Simulation summary

Calculations on Hf₂Se₃Te (P3m1) with DFT (LDA) yield an average DOS within approximately ±0.2 eV of the Fermi level of 0.183 states/eV per atom. With DFT (LDA), we obtain for Bi₂O₃ (P4₂/mcm) an average DOS within approximately ±0.2 eV of the Fermi level of 0.086 states/eV per atom. Calculations on KRbCu₂F₆ (Fm-3m) with DFT-PBEsol yield an average DOS within approximately ±0.2 eV of the Fermi level of 0.328 states/eV per atom. Calculations on CoAgSi2 (Pmc21) with DFT (LDA) yield an average DOS within approximately ±0.2 eV of the Fermi level of 0.368 states/eV per atom. Calculations on NbS₂ (P-3m1) with optB88-vdW yield an average DOS within approximately ±0.2 eV of the Fermi level of 0.630 states/eV per atom and an average electron speed at the Fermi level of 4.209 10⁵ m/s. With DFT-PBE, we obtain for zincblende SnGe (remark: doubtful) an average DOS within approximately ±0.2 eV of the Fermi level of 0.060 states/eV per atom. Calculations on Mo₂PtAg (Pmm2) with DFT (LDA) yield an average DOS within approximately ±0.2 eV of the Fermi level of 0.578 states/eV per atom. Experimentally, Nb (Im-3m) has a shear modulus of 36.94 GPa (298 K), a Young's modulus of 103.4 GPa (bcc), a C11 of 245 GPa (single crystal, 298 K) and a C12 of 135 GPa (single crystal, 300 K). With DFT-PBE, we obtain for body-centered cubic Nb an average DOS within approximately ±0.2 eV of the Fermi level of 1.529 states/eV per atom, an average electron speed at the Fermi level of 5.604 10⁵ m/s, a polycrystalline shear modulus in the Voigt-Reuss-Hill approximation of 26.42 GPa, a VRH-averaged elastic modulus E of 75.35 GPa, a C11 of 244.9 GPa and a C12 of 132.7 GPa. With DFT (LDA), we obtain for MnFeCo₃Ni₃ (P4mm) an average DOS within approximately ±0.2 eV of the Fermi level of 1.257 states/eV per atom, a spin polarisation near the Fermi level of -9.90 % and a largest single-site spin moment (m_max) of 2.772 μB. With DFT-PBEsol, we obtain for ThSi2 (I41/amd) an average DOS within approximately ±0.2 eV of the Fermi level of 0.718 states/eV per atom, a polycrystalline shear modulus in the Voigt-Reuss-Hill approximation of 53.43 GPa, a VRH-averaged elastic modulus E of 139.0 GPa, a C11 of 173.6 GPa, a C12 of 88.32 GPa and a C13 of 87.77 GPa. Calculations on Ti₃NiSi₄ (Pm) ([010] axis strained uniaxially by +1.5%) with WC yield an average DOS within approximately ±0.2 eV of the Fermi level of 0.477 states/eV per atom. With revPBE, we obtain for nickeline (NiAs) an average DOS within approximately ±0.2 eV of the Fermi level of 0.621 states/eV per atom and an average electron speed at the Fermi level of 5.155 10⁵ m/s. Calculations on shandite-type Ni₃Sn₂S₂ with DFT-PBEsol yield an average DOS within approximately ±0.2 eV of the Fermi level of 0.507 states/eV per atom. With DFT (LDA), we obtain for In₂CdO₄ (I4/mmm) (pressure: 4 GPa) an average DOS within approximately ±0.2 eV of the Fermi level of 0.084 states/eV per atom. Calculations on VSnPtSe₆ (P3m1) ([11-20] axis strained uniaxially by +0.5%) with DFT (LDA) yield an average DOS within approximately ±0.2 eV of the Fermi level of 0.382 states/eV per atom, a spin polarisation near the Fermi level of 71.91 % and a largest single-site spin moment (m_max) of 1.548 μB. With DFT-PBE, we obtain for RhAl4 (R-3m) an average DOS within approximately ±0.2 eV of the Fermi level of 0.468 states/eV per atom.